DFT results

We ran r²SCAN on Hf4CN2 (P1) and found that its volume is 14 Å^3/atom. We ran r²SCAN on cubic barium zirconium tantalum oxide Ba2ZrTaO6 (Fm-3m, no. 225) and found that its calculated band gap E_g is 0.0 eV. We ran MS-B86bl on TmAgSe2 (P-421m) (remark: doubtful: it includes the strain energy of another functional's geometry) and found that its formation energy from the elements is -1.1 eV per atom. When trigonal PoAsBr (P3m1, no. 156) is calculated with TASK, the average electron effective mass is 0.16 m_0. When tetragonal SbGaO3 (P4mm, no. 99) is calculated with HSE06+D3, the volumetric mass density is 6.526 g cm⁻³, the average nearest-neighbor distance is 1.940 Å, the cell parameter a is 3.597 Å, the lattice parameter c is 4.711 Å and the average of the 4 shortest interatomic distances from the Sb site is 2.205 Å. When triclinic WSBr4 (P-1, no. 2) is calculated with r²SCAN+D3(BJ) (remark: doubtful), the average electron effective mass is 3.70 m_0. We ran PET-OMat-S (machine-learned potential) on SrCuSn2Ge (I4mm) and found that its volume is 25 Å^3/atom. We ran r²SCAN on rhombohedral cadmium gadolinium oxide CdGd3O (R-3m, no. 166) (uniaxial ε_[0001] = -3%, ε_⊥ = 0) and found that its density of states within about 0.4 eV of the Fermi energy is 0.628 states/eV per atom, its largest single-site spin moment (m_max) is 7.091 μ_B, its strain energy per atom is 9.033 meV atom⁻¹ and its σ (uniaxial, tension positive) is -4.412 GPa.